First-principles data

| formula | space group | system | method | remark | result |
|---|---|---|---|---|---|
| a-In–Ga–Zn–O with cation ratio In:Ga:Zn = 1:4:1 | - | O atom (bonded to 2 In and 1 Ga; 3.37 Å from the defect) at interstitial H (charge -1; as a hydroxyl; nearest metals Ga at 2.4 Å, Ga at 2.5 Å, In at 2.5 Å, Ga at 3.3 Å and Ga at 3.5 Å) | r2SCAN | such values missed their lab check; a learned potential made the glass; the structure isn't a minimum in HSE06; metals trap two of the electrons, and in HSE06 such forms are almost never as stable as charge +1; includes a lasting rearrangement of the glass | C_Q (e²qQ/h) of ¹⁷O 5.96 MHz; EFG asymmetry parameter η 0.14 |
| a single Bi adatom on Si(111), with one F on each top Si atom | - | - | rev-vdW-DF2 | the same calculation in r2SCAN+rVV10 missed its lab check on barriers; the adatom is metastable, as it's lower once it enters or rearranges the surface; an idealized termination | Ed (hopping, easiest direction) 0.013 eV |
| oxidation of the Ga–As bond in the GaAs cluster model Ga(OH)2(H2O)-AsH2 by H2O2 in aqueous solution | - | reactants plus 3 explicit H2O, etchant conc. 1 M, multistep oxidative route | ωB97M-V/SMD//B3LYP-D4 | this method missed its lab check; B3LYP-D4 and ωB97M-V disagree, so the saddle may be misplaced; probably too high, as this functional overestimates saddles with a long O-O bond; the metal has fewer neighbors than in many solids, so may react far more easily than its film; the metal may hold too few waters; ωB97M-V's barriers on metals are below measured ones | ZPE contribution to ΔG‡ at 25 °C -8.1 kJ/mol; ΔH_therm contribution to ΔG‡(25 °C) 0.7 kJ/mol; entropic contribution (−TΔS‡) to the Gibbs free energy of activation at 25 °C -0.7 kJ/mol |
| the reactant complex of the gas-phase oxygen transfer Pt(CH3)2(CO) + N2O → PtO(CH3)2(CO) + N2 | - | singlet | r2SCAN-D4//ωB97X-D3(BJ) | not checked against measurements | enthalpy relative to the separated reactants at 298 K -26.6 kJ/mol |
| BN | F-43m | O on N's site next to a vacancy of B, charge 0, spin 1, about C3v symmetry, nucleus: N with 4 B at 1.56 to 1.58 Å, 2.46 Å from the atom with the most spin, mean of 6 alike | r2SCAN on HSE06 geometries | in a test radical the isotropic part was over 25% off the all-electron value | ¹⁴N isotropic hyperfine coupling constant 3.51 MHz; ¹⁴N anisotropic hyperfine constant b (A∥ = a + 2b) 1.24 MHz |
| amorphous oxide of In and Zn in the atomic ratio 1:2 | - | In atom (bonded to 6 O; 2.61 Å from the defect) at interstitial H (charge -1; as a hydroxyl; nearest metals In at 2.4 Å, Zn at 2.5 Å, Zn at 2.5 Å, In at 2.6 Å and Zn at 3.4 Å) | LAK on r2SCAN geometries | such values missed their lab check, which had only other elements; a learned potential made the glass; it may ionize in a larger cell; metals trap two of the electrons, and in HSE06 such forms are almost never as stable as charge +1 | C_Q (e²qQ/h) of ¹¹⁵In 93 MHz |
| the reaction Mo(cyclo[CCHCHCHCH])(CO)2(NO)* → Mo(CO)2(NO)* + cyclo[CCHCHCHCH]* on Mo(321) | - | - | harmonic transition-state theory on r2SCAN+rVV10//rev-vdW-DF2 | the same calculation in rev-vdW-DF2 missed its lab check on barriers; an adsorbate's ring lies on the surface, and has nearly left its metal | log10 k_fwd (s⁻¹) at 200 °C -1.4; log10 k_fwd (s⁻¹) at 300 °C 1.1; log10 k_fwd (s⁻¹) at 400 °C 2.9 |
| α-cristobalite SiO2(101) with 4.9 single silanols per nm² | - | reaction O-Zr(NMe2)3* + O3 → O-Zr(NMe2)2(NMeCH2-OOOH)* (oxidant's insertion; following O-H* + Zr(NMe2)4 → O-Zr(NMe2)3* + HNMe2; the grafted Zr is bonded to one O and one OH of the surface), 1.63 nm² cell | rev-vdW-DF2//r2SCAN+rVV10 | not checked against measurements; a higher saddle may lie on the way; a lower path may exist; a spin crossing wasn't calculated; one determinant describes ozone poorly; other bonds change too; the starting surface has a lower form | TS energy vs. separated reactants -0.71 eV; barrier for the reverse reaction 1.60 eV |
| stibnite (diantimony trisulfide) | - | interstitial Ar atom (Ar(i)) | r2SCAN+rVV10 with HSE06 band edges | the carriers may be the host's own; a lower state may be missing; the guest may have taken a host atom's site; a further charge may be stable | highest stable charge state 2 e |
| SiH3CH3* → SiH2CH3* + H* on the Si-terminated Mo3Si(110) surface with 7.4 CH3/nm² preadsorbed | - | periodic surface cell of 1.35 square nanometres | RPBE//rev-vdW-DF2 | the layer has a lower arrangement that the search missed; the layer rearranges into a higher form than its reference, and a lower one may exist | ΔΔE_TS (covered − clean, each vs. gas phase) 1.75 eV |
| 3C-carborundum | - | vacancy-B pair (VC–BC), 3C polytype, charge 0, spin 1/2, about Cs symmetry, nucleus: C with 4 Si at 1.86 to 1.89 Å, 3.72 Å from the atom with the most spin, mean of 2 alike | HSE06 | - | principal ¹³C hyperfine coupling constant of smallest magnitude 12.6 MHz; principal ¹³C hyperfine coupling constant of intermediate magnitude 12.7 MHz; ¹³C hyperfine principal value Azz (largest in magnitude) 21.0 MHz; core contribution to A_iso(¹³C) -2.47 MHz |
| wurtzite AlN | P63mc | Mn on Al's site, charge 0, spin 2, about C3v symmetry, nucleus: Al with 4 N at 1.89 to 1.90 Å, 3.06 Å from the atom with the most spin, mean of 3 alike | HSE06 | the isotropic part lacks core polarization | aluminum-27 A-tensor principal value closest to zero 0.90 MHz; intermediate-magnitude principal component of A(²⁷Al) 0.96 MHz; largest-magnitude principal component of A(²⁷Al) 3.01 MHz |
| Al(CH3CH(CH2)CH3)3 adsorbed on Al-terminated θ-CuAl2(001) precovered with 1.1 iPr-amd per nm² | - | 1.83 nm² cell, iPr-amd: N,N'-diisopropylacetamidinate | RPBE//rev-vdW-DF2 | the same calculation in rev-vdW-DF2 missed its lab check on clean surfaces; an adsorbed state may be short-lived; it binds differently on the clean surface | weakening of adsorption relative to the clean surface (positive if weaker) 1.23 eV |
| zirconium disilicide (ZrSi2) | No. 63 | Co diffusion via vacancies, on Si's site, paired with a Si vacancy, axes c < a < b | PBEsol on r2SCAN geometries | not checked against measurements; activation energies built on it missed their lab check | migration energy along [001] 2.13 eV; upper bound on the migration barrier within the (010) plane 2.32 eV; upper bound on the migration barrier for three-dimensional diffusion 2.48 eV; highest transition-state energy among the impurity hops, referenced to the ground-state impurity–vacancy complex 2.13 eV |
| MoSi2 | I4/mmm | free-standing 1.19 nm thick (101) film, 12 atomic layers, both faces Si-terminated and cut 0.99 Å above the next Mo layer, with 7.4 Cl atoms/nm² adsorbed in an ordered layer on the top face, 300 K, current along [010] | PBEsol on rescaled r2SCAN geometries | not checked against measurements; the adsorbed atoms are so close that they probably repel and overlap | ballistic conductance per unit width for a Fermi level shift of -0.2 eV 5.74 G₀/nm; ballistic conductance per unit width for a Fermi level shift of -0.1 eV 5.48 G₀/nm; ballistic conductance per unit width for a Fermi level shift of +0.1 eV 3.95 G₀/nm; ballistic conductance per unit width for a Fermi level shift of +0.2 eV 3.49 G₀/nm |
| otherwise uncovered (110) GaAs at a lateral lattice strain of +3.0% | - | reaction CH3* + H* → CH4(g) (recombinative desorption) at two bonded surface atoms (Ga-CH3 and As-H), 1.44 nm² simulation cell | ωB97M-V//r2SCAN+rVV10 | not checked against measurements | reaction energy ΔEr to the isolated products -0.02 eV; ΔEr to the adsorbed product state, prior to desorption -0.24 eV; desorption energy E_des (gaseous product) 0.22 eV |